Task: estimate the PBEsol on HSE06 geometries result for a pair made of an oxygen vacancy and an interstitial hydrogen atom (V(O)–Hᵢ) in alpha-aluminum oxide [R3̄c] (q = 0, S = 1/2, approximately C1 symmetry) (remark: this charge is never the stable one).
Answer: N↑ − N↓ summed over all Al atoms 0.49 electrons, N↑ − N↓ summed over all H atoms 0.22 electrons and N↑ − N↓ summed over all O atoms 0.29 electrons

Q: What does PBEsol + Boltzmann transport with a constant relaxation time give for Hf₂Al [I4/mcm] (DFT-r2SCAN optimised crystal structure) (remark: the same calculation in r2SCAN missed its lab check on Hall coefficients for a constant mean free path; so anisotropic that a polycrystal's value can lie far from the mean)?
A: The initial slope dρ_H/dB of the ordinary Hall resistivity for B ∥ a at 295 K (negative if electron-like) is 1.55 ×10⁻¹⁰ m³/C, the low-field ordinary Hall coefficient R_H at 295 K for B ∥ c is 6.02 ×10⁻¹⁰ m³/C and the orientation-averaged normal Hall coefficient at 295 K (low field, negative for n-type conduction) is 3.04 ×10⁻¹⁰ m³/C.

Q: What does PBEsol give for an ordered alloy with Ge on 1 of 16 Si sites in Si [Fd-3m] (neutral Si15Ge cell of symmetry F-43m, in shear on (111) along [11-2], other stresses relaxed) (remark: not checked against measurements; earlier instabilities weren't tested)?
A: The ideal shear strength (ISS) taken as the first peak in true stress is 6.56 GPa, the engineering shear strain γ_m corresponding to the stress maximum is 28 % and the relative change in theoretical shear strength compared with the undoped material is -2.0 %.

Q: What does r2SCAN give for an O atom (bonded to 2 Ga and 1 Zn; 3.80 Å from the defect) at an O vacancy holding two H (charge +2; as one H on metal and a hydroxyl; the missing O was bonded to 2 In and 2 Zn; nearest metals In at 1.9 Å, In at 2.1 Å, Zn at 2.4 Å, Zn at 3.1 Å and Ga at 3.6 Å) in a-InGaZnO₄ at a low density of 5.53 g/cm³ (remark: such values missed their lab check; a learned potential made the glass)?
A: The electric quadrupole coupling constant C_Q of the O-17 nucleus is 5.19 MHz and the EFG tensor asymmetry is 0.38.

Q: What does r2SCAN with HSE06 band edges give for an antimony-for-aluminum substitution (Sb(Al)) in YAl₃N₄ [Cm] (ordered alloy, Wyckoff position 2a, coordinated by 4 N at an average distance of 1.96 Å) (remark: a charge may not be stable; such peaks were too low in GaN)?
A: The E_em (radiative h⁺ capture, initial charge +1) is 0.69 eV.

Task: estimate the TASK result for Ni₃Sn [Pmmn] (with lattice parameters ordered a < b) (remark: not checked against measurements).
Answer: product of bulk resistivity and electron mean free path for current along a, with constant mean free path 8.71 ×10⁻¹⁶ Ω m², product of bulk resistivity and electron mean free path for current along b, with constant mean free path 12.8 ×10⁻¹⁶ Ω m², resistivity–mean free path product for transport along c, constant-λ approximation 9.57 ×10⁻¹⁶ Ω m² and orientation-averaged ρ₀λ figure of merit in the constant-mean-free-path approximation 10.1 ×10⁻¹⁶ Ω m²

Q: What does PBEsol on HSE06 geometries give for a pair made of an oxygen vacancy and an oxygen vacancy (V(O)–V(O)) in monoclinic zirconium dioxide [P2₁/c] (defect charge -1, S = 1/2, O positions (4 × Zr, d_avg = 2.21 Å) and (4 × Zr, d_avg = 2.21 Å), approx. point symmetry -1 (C_i))?
A: The N↑ − N↓ summed over all O atoms is 0.24 electrons and the N↑ − N↓ summed over all Zr atoms is 0.76 electrons.

Q: What does r2SCAN+rVV10//rev-vdW-DF2 give for the breakup of surface-bound NH₃ into surface-bound NH₂ and H fragments on (021)-oriented, Si-terminated C49 TiSi₂ (crystal axes chosen so that a < c < b) (remark: the same calculation in rev-vdW-DF2 missed its lab check)?
A: The intrinsic activation energy of the surface step, from the adsorbed reactant is 0.53 eV and the E_TS − E(gas-phase reactant) is -0.28 eV.

Task: estimate the r2SCAN on HSE06 geometries result for interstitial N in wurtzite AlN [P63mc] (charge +1, spin 1, about Cs symmetry, nucleus: N with 1 N at 1.27 Å and 2 Al at 1.90 to 1.92 Å, part of the defect and with the most spin, mean of 2 alike).
Answer: ¹⁴N nuclear quadrupole coupling constant -1.66 MHz and Voronoi spin population of the atom 0.807 electrons

Q: What does B2GP-PLYP-D3(BJ)//ωB97X-D3(BJ) give for the gas-phase dissociation ZrOI → ZrI + O (remark: not checked against measurements; a ground state's spin is unsure)?
A: The ΔE_diss(0 K) is 8.03 eV.

Task: estimate the scalar-relativistic r2SCAN result for a neutral Ti atom interacting with a neutral Zn atom in vacuum (lowest-lying state found, measured from the free-atom dissociation limit) (remark: not checked against measurements).
Answer: interatomic potential energy U(r) at r = 0.2 Å 11979.3 eV, interatomic potential energy U(r) at r = 0.25 Å 7275.1 eV, interatomic potential energy U(r) at r = 0.3 Å 4692.2 eV, interatomic potential energy U(r) at r = 0.35 Å 3199.3 eV, interatomic potential energy U(r) at r = 0.4 Å 2281.9 eV and interatomic potential energy U(r) at r = 0.45 Å 1632.5 eV

Q: What does r2SCAN+rVV10 give for SiH3(NMe2) adsorbed on hydroxylated hexagonal La2O3(0001), with 10.0 OH per nm² (coverage 0.83 per nm², intact) (remark: one of several forms of this termination; the surface is metastable, as it has a lower form)?
A: The shortest H_ads–La_surf bond distance is 2.50 Å, the shortest Si_ads–O_surf bond distance is 1.75 Å, the minimum H-bond length, surface O-H···N (H···acceptor distance) is 1.99 Å, the maximum adsorption-induced Si–H bond length change is 0.110 Å and the maximum adsorption-induced Si–N bond length change is 0.066 Å.